First-principles data

HBr/AlN(10-10) (6.5 molecules nm⁻² adsorbed on the clean surface), 0.93 nm² cell by RPBE//r2SCAN+rVV10 => vacuum level offset between the modified and unmodified surfaces (modified minus unmodified), referenced to the bulk-like region of the slab 2.04 eV
β-Si3N4(0001) with 6.0 NH2 and 6.0 NH per nm², after replacing 6.0 NH2 per nm² by Br, 1.50 nm² cell by r2SCAN+rVV10 => vacuum level offset between the modified and unmodified surfaces (modified minus unmodified), referenced to the bulk-like region of the slab 2.24 eV
mixed H/Br-terminated Si(111), made from the one-H-per-top-Si-atom surface by replacing 5.2 H per nm² with Br, 1.15 nm² cell by RPBE//r2SCAN+rVV10 (remark: r2SCAN+rVV10 missed its lab check on level shifts) => vacuum level offset between the modified and unmodified surfaces (modified minus unmodified), referenced to the bulk-like region of the slab 0.61 eV
rearranged model of amorphous SiO2 with OH termination in which chlorine replaces 0.7 OH groups per square nanometer, 1.45 nm² cell by rev-vdW-DF2//r2SCAN+rVV10 (remark: one patch of a glass that a learned potential made) => vacuum level offset between the modified and unmodified surfaces (modified minus unmodified), referenced to the bulk-like region of the slab 0.10 eV